Cd2HgSTe2 (010) surface (Imm2), film thickness 8.9 Å by SCAN (remark: doubtful: it includes the strain energy of another functional's geometry) → surface energy σ 0.22 J/m^2
MoPb2 (0001) surface (P6_222), film thickness 10.1 Å by PW91 (remark: doubtful: it includes the strain energy of another functional's geometry) → surface energy σ -0.15 J/m^2
PbF2 (Fm-3m), (111) surface, 10.2 Å film by LDA (remark: doubtful: it includes the strain energy of another functional's geometry) → surface energy σ 0.35 J/m^2
LiBiO3 (11-20) surface (R-3c), film thickness 5.4 Å by SevenNet-0 (machine-learned potential) → surface energy σ 0.86 J/m^2
ZnGeN2 (11-20) surface (P3m1), film thickness 4.8 Å by GGA-PBEsol → surface energy σ 1.40 J/m^2
B2 CoFe (110) surface (Pm-3m), film thickness 9.9 Å by LDA (remark: doubtful: it includes the strain energy of another functional's geometry) → surface energy σ 2.82 J/m^2
Ta2O5 (010) surface (Cmmm), film thickness 6.5 Å by PET-MAD-S 1.6 (machine-learned potential) → surface energy σ 0.79 J/m^2
CoAg2Cu (110) surface (P4mm), film thickness 7.7 Å by MACE-MPA-0 (machine-learned potential) → surface energy σ 0.99 J/m^2
Ca3H2I4 (I4/mmm), (100) surface, 4.5 Å film by r²SCAN → surface energy σ 0.23 J/m^2
In2AlNAs2 (100) surface (Imm2), film thickness 7.7 Å by GGA-PBEsol (remark: doubtful: it includes the strain energy of another functional's geometry) → surface energy σ 0.46 J/m^2
HfZr5Au2Ag (Fmm2), (100) surface, 4.6 Å film by GGA-PBEsol → surface energy σ 1.80 J/m^2
Cu3Al2 (C2/m), (001) surface, 4.3 Å film by GGA-PBEsol (remark: doubtful: it includes the strain energy of another functional's geometry) → surface energy σ 1.97 J/m^2